Computed values

According to r2SCAN+rVV10, initially bare ZrN(100), after adsorbing 19.1 Cl per nm² (0.84 nm² cell) (remark: a rebuilt layer, which a real surface needn't reach; from a provisional projection; its electronic state is in doubt; the slab may be too thin) has a ⟨ICOHP⟩ of intact Zr–N back bonds before modification (lifted surface Zr bearing 3 added Cl) of -3.43 eV and a mean ICOHP of unbroken Zr–N backbonds after surface modification (lifted surface Zr bound to 3 added Cl) of -4.94 eV.
According to r2SCAN+rVV10, the (10-10) surface of GaN, capped with one NH2 per top-layer Ga and one H per top-layer N, after uptake of 8.1 HCl per nm² (0.99 nm² slab cell) (remark: from a provisional projection) has a mean ICOHP in the starting surface of the gallium–nitrogen back bonds that remain intact, surface Ga subsequently bonded to 1 added Cl of -5.46 eV and a post-modification mean ICOHP of surviving back bonds to N at surface Ga bonded to 1 added Cl of -5.64 eV.